DFT results

With LAK with a full core hole on r2SCAN geometries, we obtain for the O atom (of those within 4 Å) whose 1s level changes most at an O vacancy (charge +2) in amorphous indium gallium oxide with an atomic In:Ga ratio of 2:1 (remark: such values missed their lab check; a learned potential made the glass; some sites aren't minima in HSE06; some sites include a lasting rearrangement of the glass) a 1σ width of the distribution of O K-edge spectral centroids over 35 absorbing sites of 0.27 eV, a center of gravity of the O K-edge absorption between 528 and 548 eV, averaged over the 11 sites with 2 In and 1 Ga nearest neighbors (1 eV broadening, calibrated against the experimental ZnO peak) of 538.45 eV, a center of gravity of the O K-edge absorption between 528 and 548 eV, averaged over the 7 sites with 2 In and 2 Ga nearest neighbors (1 eV broadening, calibrated against the experimental ZnO peak) of 538.67 eV, a 5-site mean of the normalised first moment M$_{1}$/M$_{0}$ of the O K-edge XAS for absorbers bonded to 3 In (528–548 eV integration window, 1 eV broadening, calibrated against the measured ZnO peak) of 538.25 eV, a center of gravity of the O K-edge absorption between 528 and 548 eV, averaged over the 6 sites with 3 In and 1 Ga nearest neighbors (1 eV broadening, calibrated against the experimental ZnO peak) of 538.29 eV and a center of gravity of the O K-edge absorption between 528 and 548 eV, averaged over the 4 sites with 1 In and 2 Ga nearest neighbors (1 eV broadening, calibrated against the experimental ZnO peak) of 538.77 eV.